First-principles data

Task: estimate the SevenNet-l3i5 (machine-learned potential) result for Hg2Zn3Te5 (space group Cm).
Answer: lowest optical-branch frequency at the BZ center (negative for an imaginary mode) 22.91 cm^-1

Task: estimate the DFT (PBEsol) result for Cu2CdGeSTe3 (space group #8).
Answer: lowest optical-branch frequency at the BZ center (negative for an imaginary mode) 44.21 cm^-1

Q: What does PET-OMat-S (machine-learned potential) give for TaCo4Al3 (space group #139)?
A: The lowest optical-branch frequency at the BZ center (negative for an imaginary mode) is 164.6 cm^-1.

Q: What does EAM (force field) give for Zr2PdAl3 (space group #194) (remark: doubtful: it relaxed to a cell whose proportions differ from the given one's by over 8%)?
A: The lowest optical-branch frequency at the BZ center (negative for an imaginary mode) is 55.08 cm^-1.

Task: estimate the DFT (PBEsol) result for Pt2Pd8Sn (space group C2/m).
Answer: lowest optical-branch frequency at the BZ center (negative for an imaginary mode) 89.92 cm^-1

Q: What does PET-OMat-S (machine-learned potential) give for Mg4Pt2PdAu (space group #166)?
A: The lowest optical-branch frequency at the BZ center (negative for an imaginary mode) is 61.88 cm^-1.

Q: What does rVV10 give for In2PbF4 (space group #139)?
A: The lowest optical-branch frequency at the BZ center (negative for an imaginary mode) is 55.59 cm^-1.

Q: What does DFT (PBEsol) give for IrZn8 (space group #139)?
A: The lowest optical-branch frequency at the BZ center (negative for an imaginary mode) is 86.87 cm^-1.

Task: estimate the MACE-MPA-0 (machine-learned potential) result for TiNb2Sn (space group #216).
Answer: lowest optical-branch frequency at the BZ center (negative for an imaginary mode) 143.8 cm^-1

Q: What does DFT-LDA give for Ba2InO4 (space group #139)?
A: The lowest optical-branch frequency at the BZ center (negative for an imaginary mode) is 86.25 cm^-1.

Task: estimate the DFT (PBEsol) result for Cd5SSe3Te (space group R3m).
Answer: lowest optical-branch frequency at the BZ center (negative for an imaginary mode) 21.80 cm^-1

Q: What does PET-OMat-S (machine-learned potential) give for Pt7Sn3 (space group C2/m)?
A: The lowest optical-branch frequency at the BZ center (negative for an imaginary mode) is 37.89 cm^-1.

Task: estimate the MACE-MPA-0 (machine-learned potential) result for NiAu5Cu6 (space group #65).
Answer: lowest optical-branch frequency at the BZ center (negative for an imaginary mode) 57.42 cm^-1

Q: What does Stillinger-Weber (force field) give for CdZn2STe2 (space group I-4m2)?
A: The lowest optical-branch frequency at the BZ center (negative for an imaginary mode) is 71.01 cm^-1.

Task: estimate the Stillinger-Weber (force field) result for CdHg3ZnTe5 (space group R3m).
Answer: lowest optical-branch frequency at the BZ center (negative for an imaginary mode) 22.82 cm^-1

Q: What does DFT (PBEsol) give for LaY2In (space group #119)?
A: The lowest optical-branch frequency at the BZ center (negative for an imaginary mode) is 66.85 cm^-1.